Computed values

* Ta-Mo-Mn compound Ta4MoMn (space group P4/mmm, no. 123): DFT (r2SCAN) G 92 GPa, modulus of elasticity in tension 243 GPa
* hafnium nickel arsenide (Hf2Ni3As3) (space group Pnma, no. 62): DFT (r2SCAN) G 68 GPa, modulus of elasticity in tension 179 GPa
* Zr2Se3S (space group Pm, no. 6): r²SCAN+rVV10 G 24 GPa, modulus of elasticity in tension 58 GPa
* Hf-Ir-Zn compound HfIr2Zn (space group Fm-3m, no. 225): DFT (r2SCAN) G 99 GPa, modulus of elasticity in tension 260 GPa
* In3S4 (space group Fd-3m): DFT (r2SCAN) G 12 GPa, modulus of elasticity in tension 33 GPa
* Zr3MnOs2 (space group P-3m1): DFT (r2SCAN) G 62 GPa, modulus of elasticity in tension 165 GPa
* TiNb4In (space group Cmmm): DFT (r2SCAN) G 53 GPa, modulus of elasticity in tension 142 GPa
* calcium iridium boride (CaIrB) (space group Pnma, no. 62): DFT (r2SCAN) G 20 GPa, modulus of elasticity in tension 55 GPa